compound	space group	case	functional	remark	axial ¹⁰⁷Ag hyperfine coupling b (A∥ = a + 2b) [MHz]
4H-SiC	P63mc	Ag on Si's site, 4H polytype, charge 0, spin 3/2, on the hexagonal site of Si, about C3v symmetry, nucleus: Ag with 4 C at 2.14 to 2.15 Å, part of the defect and with the most spin	r²SCAN on HSE06 geometries	transition-metal guests' couplings missed their lab check; the orbital term is left out, and may be large	0.00
diamond cubic silicon	Fd3̄m, no. 227	Ag_Si center, charge +1, spin 1, about Cs symmetry, nucleus: Ag with 4 Si at 2.47 to 2.54 Å, part of the defect, 2.49 Å from the atom with the most spin	HSE06 hybrid DFT	transition-metal guests' couplings missed their lab check; the ground state is unsure; the orbital term is left out, and may be large	9.15